Calculations on Ga4Al4Zr32CN24 (space group P-6m2) (no spin) with DFT-r2SCAN yield a volumetric mass density of 6.67 g/cm^3, a cohesive energy of 6.65 eV atom⁻¹ and a total DOS at the Fermi energy of 0.231 per eV per atom.
With r2SCAN+rVV10, we obtain for NaGaGeSe4 (space group I-4) a volumetric mass density of 4.30 g/cm^3, a signed distance to the hull of all other phases (positive above) of 15 meV atom⁻¹ and a cohesive energy of 3.42 eV atom⁻¹.
With DFT-r2SCAN, we obtain for Sm8Pd7CuSb16 (space group I-4m2) (no spin) a volumetric mass density of 8.51 g/cm^3 and a total DOS at the Fermi energy of 0.556 per eV per atom.
Calculations on tetragonal copper cadmium germanium selenide with r2SCAN+rVV10 yield a volumetric mass density of 5.73 g/cm^3, a signed distance to the hull of all other phases (positive above) of 3 meV atom⁻¹ and a cohesive energy of 3.45 eV atom⁻¹. Experimentally, it has a density of 5.45 g/cm³ (α, stannite type).
Calculations on Sr2Ti6O13 (space group C2/m) with DFT-r2SCAN yield a volumetric mass density of 4.33 g/cm^3, a signed distance to the hull of all other phases (positive above) of 8 meV atom⁻¹ and a cohesive energy of 6.62 eV atom⁻¹.
Calculations on La2Al3Si (space group Pmm2) with DFT-r2SCAN yield a volumetric mass density of 4.40 g/cm^3, a signed distance to the hull of all other phases (positive above) of 8 meV atom⁻¹, a cohesive energy of 4.52 eV atom⁻¹ and a total DOS at the Fermi energy of 0.38 per eV per atom.
With DFT-r2SCAN, we obtain for Ag2ZrTe3 (space group C2/m) a volumetric mass density of 6.67 g/cm^3, a signed distance to the hull of all other phases (positive above) of 2 meV atom⁻¹ and a cohesive energy of 3.62 eV atom⁻¹.
Calculations on Ba7Ca2Mn3V2O20 (space group R-3m) with r2SCAN+U yield a volumetric mass density of 5.33 g/cm^3 and a signed distance to the hull of all other phases (positive above) of -14 meV atom⁻¹.
Calculations on W15Mo16Bi (space group F-43m) with DFT-r2SCAN yield a volumetric mass density of 14.62 g/cm^3, a signed distance to the hull of all other phases (positive above) of 95 meV atom⁻¹, a cohesive energy of 6.53 eV atom⁻¹ and a total DOS at the Fermi energy of 0.38 per eV per atom.
Calculations on BaTe2F10 (space group C2/c) with r2SCAN+rVV10 yield a volumetric mass density of 5.05 g/cm^3, a signed distance to the hull of all other phases (positive above) of -35 meV atom⁻¹ and a cohesive energy of 4.04 eV atom⁻¹.
Calculations on Hf2SnN MAX phase with r2SCANh yield a volumetric mass density of 12.27 g/cm^3 and a signed distance to the hull of all other phases (positive above) of 81 meV atom⁻¹.
Calculations on Ag3CdF6 (space group P21/c) with r2SCAN+rVV10 yield a volumetric mass density of 6.35 g/cm^3, a signed distance to the hull of all other phases (positive above) of 53 meV atom⁻¹ and a cohesive energy of 3.20 eV atom⁻¹.
Calculations on TiVCu2 (space group P4/nmm) with DFT-r2SCAN yield a volumetric mass density of 7.08 g/cm^3, a signed distance to the hull of all other phases (positive above) of 54 meV atom⁻¹, a cohesive energy of 4.33 eV atom⁻¹ and a total DOS at the Fermi energy of 0.78 per eV per atom.
With DFT-r2SCAN, we obtain for Sc7GeS5 (space group Cmcm) a volumetric mass density of 3.77 g/cm^3, a signed distance to the hull of all other phases (positive above) of 15 meV atom⁻¹, a cohesive energy of 5.41 eV atom⁻¹ and a total DOS at the Fermi energy of 0.60 per eV per atom.
Calculations on Os3Rh (space group P-6m2) with DFT-r2SCAN yield a volumetric mass density of 20.03 g/cm^3, a signed distance to the hull of all other phases (positive above) of 16 meV atom⁻¹, a cohesive energy of 7.44 eV atom⁻¹ and a total DOS at the Fermi energy of 0.74 per eV per atom.
With r2SCAN+U, we obtain for MgMnGeO4 (space group P4122) a volumetric mass density of 4.76 g/cm^3 and a signed distance to the hull of all other phases (positive above) of -6 meV atom⁻¹.
With DFT-r2SCAN, we obtain for ScH (space group Fm-3m) a volumetric mass density of 3.27 g/cm^3, a cohesive energy of 3.54 eV atom⁻¹ and a total DOS at the Fermi energy of 0.754 per eV per atom.
With r2SCAN+D4, we obtain for Bi3SbTe6 (space group R3m) a volumetric mass density of 7.22 g/cm^3 and a signed distance to the hull of all other phases (positive above) of 0 meV atom⁻¹.
Calculations on Sr4Ti5Si4O22 (space group C2/m) with DFT-r2SCAN yield a volumetric mass density of 4.11 g/cm^3, a signed distance to the hull of all other phases (positive above) of -8 meV atom⁻¹ and a cohesive energy of 6.51 eV atom⁻¹.
Calculations on NaLa2Rh3PdGe3 (space group P-4m2) with DFT-r2SCAN yield a volumetric mass density of 8.10 g/cm^3, a signed distance to the hull of all other phases (positive above) of 126 meV atom⁻¹, a cohesive energy of 4.84 eV atom⁻¹ and a total DOS at the Fermi energy of 0.59 per eV per atom.
With DFT-r2SCAN, we obtain for Y4C7 (space group P21/c) a volumetric mass density of 4.58 g/cm^3, a signed distance to the hull of all other phases (positive above) of -36 meV atom⁻¹, a cohesive energy of 6.79 eV atom⁻¹ and a total DOS at the Fermi energy of 0.00 per eV per atom.
With DFT-r2SCAN, we obtain for LiCdGe (space group P21/c) a volumetric mass density of 5.14 g/cm^3, a signed distance to the hull of all other phases (positive above) of 63 meV atom⁻¹, a cohesive energy of 2.34 eV atom⁻¹ and a total DOS at the Fermi energy of 0.01 per eV per atom.
Calculations on fluorite-type gadolinium dihydride with DFT-r2SCAN yield a volumetric mass density of 7.16 g/cm^3, a signed distance to the hull of all other phases (positive above) of -23 meV atom⁻¹, a cohesive energy of 3.64 eV atom⁻¹ and a total DOS at the Fermi energy of 0.24 per eV per atom. In the lab, GdH2 (Fm-3m) shows a density of 7.08 g/cm³.
Calculations on rhombohedral potassium metaniobate with DFT-r2SCAN yield a volumetric mass density of 4.60 g/cm^3, a signed distance to the hull of all other phases (positive above) of -65 meV atom⁻¹ and a cohesive energy of 5.92 eV atom⁻¹. Measurements on KNbO3 (Amm2) find a density of 4.59 g/cm³ (298 K).